DFT results

compound & case & functional & remark & result \\
\hline
dried non-crystalline SiO$_2$ with strained, surface-exposed Si and free OH at an areal density of 1.4 nm⁻² & C atom (bonded to 3 F and C) of intact adsorbed CF3COOH, surface concentration Γ = 0.69 nm⁻² & HSE06 ΔSCF on r2SCAN+rVV10 geometries & not checked against measurements; one small patch, and a learned potential made the glass; the surface is metastable, as it has a lower form; at best metastable, as a reacted form is lower; less sure, as electrons probably drifted into a level that the hole pulls down & C 1s CLS vs. the C site with 3 F and one C as bonded neighbors in gas-phase CF$_3$COOH 0.77 eV \\
amorphous InGaZnO$_4$ with a low mass density of 5.53 g cm⁻³ & O atom (neighbours Zn at 1.91 Å (which has 3 O), Ga at 1.93 Å (4 O), Zn at 2.12 Å (4 O), In at 2.26 Å (5 O); 2.48 Å from the defect) at an O vacancy (charge +2; the missing O was bonded to 2 In and 1 Zn; nearest metals In at 2.2 Å, In at 2.4 Å, Zn at 2.6 Å, Zn at 3.7 Å and Zn at 3.7 Å) & DFT-r2SCAN & such values missed their lab check; a learned potential made the glass & ¹⁷O quadrupole coupling constant (C_Q) 2.69 MHz; quadrupolar asymmetry parameter η$_Q$ 0.75 \\